{"formula": "YPdGa2Al4", "sg": "#123", "case": "neutral aluminum-on-yttrium antisite defect (Al(Y)), 32-atom cell, from the pure elements", "xc": "DFT-HSE06", "remark": "doubtful: it includes the strain energy of another functional's geometry", "formation energy [eV]": 3.77}
{"formula": "TiPt2Al4", "sg": "R-3m", "case": "(10-11) surface, 10.9 Å film", "xc": "PBEsol+SOC", "remark": "doubtful: it includes the strain energy of another functional's geometry", "surface energy [J/m²]": 1.90}
{"formula": "HfTeSe4", "sg": "#10", "case": "two-dimensional crystal, 4 layers", "xc": "HSE06+D3(BJ)", "theoretical minimum direct band gap [eV]": 1.313}
{"formula": "Ba3In2Bi2Sb2", "sg": "#8", "xc": "AM05", "remark": "doubtful: it includes the strain energy of another functional's geometry", "formation energy from the elements [eV per atom]": -0.73}
{"formula": "BiBO3(1 0 0) surface", "sg": "#14", "case": "12.4 Å film", "xc": "PBEsol+D3(BJ)", "remark": "doubtful: it includes the strain energy of another functional's geometry", "surface energy [J/m²]": 0.57}
{"formula": "Ta3CrSe8", "sg": "#187", "case": "antimony on the tantalum site (Sb(Ta)) (site 2 of 2), 1 in 9", "xc": "r2SCAN+rVV10", "remark": "not the ground state; doubtful", "total spin moment ms of the cell [Bohr magnetons]": 11.6}
{"formula": "Mn2Cr3WB8", "sg": "#5", "xc": "DFT-PBEsol", "mean bond length at the Cr site for 7-fold coordination [Å]": 2.185, "mean bond length at the W site for 7-fold coordination [Å]": 2.227}
{"formula": "NbVRu2", "sg": "P4/mmm", "case": "(110) surface, 4.1 Å film", "xc": "r2SCAN+rVV10", "surface energy [J/m²]": 3.05}
{"formula": "ZrNiAl", "sg": "P-62m", "case": "(10-10) surface, 17.8 Å film", "xc": "DFT-r2SCAN", "average nearest-neighbor distance ⟨dNN⟩ [Å]": 2.548, "geometric slab thickness excluding atomic radii [Å]": 16.41, "minimum nearest-neighbour distance [Å]": 2.424}
{"formula": "alpha-K3NiO2", "case": "cobalt on the nickel site (Co(Ni)), 1 in 4", "xc": "DFT-PBEsol", "total spin moment ms of the cell [Bohr magnetons]": 5, "highest spin moment of any atom [Bohr magnetons]": 1.659}
{"formula": "Sc4Pt2PdAg", "sg": "R-3m", "xc": "r2SCAN+SOC", "electronic DOS in a window of about ±0.4 eV centered on the Fermi energy [states/eV per atom]": 0.618}
{"formula": "TiCo8", "sg": "#139", "xc": "DFT-PBEsol", "electronic DOS in a window of about ±0.4 eV centered on the Fermi energy [states/eV per atom]": 1.156, "spin polarization near the Fermi level [%]": -52.77, "highest spin moment of any atom [Bohr magnetons]": 1.375}